[evGW0@r2SCAN] monoclinic ordered CdS0.75Se0.25 [Cm]: median optical transition energy = 6.615 eV
[HSEsol] triclinic Ag2AlGaSSe3 [P1]: median optical transition energy = 6.177 eV
[DSH] orthorhombic Ca2MgTe2S [Immm]: median optical transition energy = 6.458 eV
[DFT-r2SCAN] CuGa2AsS2 [I-4m2], In substituting for Ga, 1 in 10: median optical transition energy = 4.611 eV
[HSEsol] orthorhombic SrCaAg4Ge2S8 [P222]: median optical transition energy = 6.351 eV
[GW (G₀W₀@r2SCAN)] IrRhP4 [Pc]: median optical transition energy = 4.542 eV
[DFT-r2SCAN] Cs2Rb4Au6Sb3As [Pm]: median optical transition energy = 3.292 eV
[MGGAC] 2H-SiC [P63mc], tin replacing silicon (Sn_Si), 1 in 24: median optical transition energy = 8.394 eV
[GW (G₀W₀@HSE06)] triclinic Ga2Al3InN6 [P1]: median optical transition energy = 9.691 eV
[DFT-r2SCAN] cubic Li4HfTi3Rh4Pb4 [P-43m]: median optical transition energy = 2.716 eV, mixing energy relative to LiHfRhPb and LiTiRhPb in the F-43m structure = 1.179 meV atom⁻¹
[ωB97X] NaCl-type MgSe: median optical transition energy = 11.26 eV
[HLE17] orthorhombic BaAl4O7 [Pmn21]: median optical transition energy = 13.07 eV
[DFT-HSE06] SnPb3Se2Te2 [Imm2]: median optical transition energy = 2.431 eV
[DFT-r2SCAN] monoclinic BeZn4Te5 [Cm]: median optical transition energy = 4.987 eV
[LC-ωPBE] Zn4STe3 [Cm]: median optical transition energy = 10.34 eV
[DFT-PBEsol] cubic Ca6SnSiNF [F-43m]: median optical transition energy = 1.917 eV
[DFT-HSE06] tetragonal Mg2AgGaS4 [I-42m]: median optical transition energy = 7.857 eV
[optPBE-vdW] triclinic Co3RhAs4P4 [P1]: median optical transition energy = 2.676 eV
[DFT-PBEsol] orthorhombic SrSnO3 [Imma], barium replacing strontium (Ba_Sr), 25% Ba: median optical transition energy = 8.210 eV
[DD-r2SCANH] orthorhombic SrZrO3 [Pmc21]: median optical transition energy = 10.96 eV
[DFT-r2SCAN] GaAlInN3 [Cc]: median optical transition energy = 7.428 eV, mixing energy relative to GaAl2N3 and GaIn2N3 in the Cc structure = 16.86 meV atom⁻¹
[HSE12] tetragonal InSb2O4Br [P4/mmm]: median optical transition energy = 6.857 eV
[DFT-r2SCAN] monoclinic Ag2AlBS4 [C2]: median optical transition energy = 6.488 eV
[RS-DDH] tetragonal K2TeCl4I2 [I4/mmm]: median optical transition energy = 6.828 eV
[r2SCAN+D3(BJ)] triclinic Be4Si4SbNAs6 [P1]: median optical transition energy = 4.605 eV
[TASK] orthorhombic InGaO3 [Cmc21]: median optical transition energy = 11.12 eV
[DFT-PBEsol] orthorhombic Si2As2O [Cmc21]: median optical transition energy = 4.126 eV
[DFT-HSE06] Sr4SnO6 [R-3c]: median optical transition energy = 10.37 eV
[DFT-PBEsol] kononovite (NaMgSO4F): median optical transition energy = 12.62 eV
[DFT-PBEsol] Zn3TeSe2 [I212121]: median optical transition energy = 3.900 eV, mixing energy relative to ZnTe and ZnSe in the P6422 structure = 17.21 meV atom⁻¹
[BEEF-vdW] tetragonal CsTlCdTiO4 [I-4]: median optical transition energy = 6.290 eV
[GAM] tetragonal ordered Mg0.125Zn0.875O [I-4m2]: median optical transition energy = 7.161 eV